Computed values

crystal	symmetry	theory	polycrystalline transverse sound velocity [km/s]	Debye temperature from elastic constants [K]
Sn2AsP	P4/mmm	GGA-PBE	2.413	280.5
CsKSiF₆	F-43m, no. 216	LDA	1.468	195.0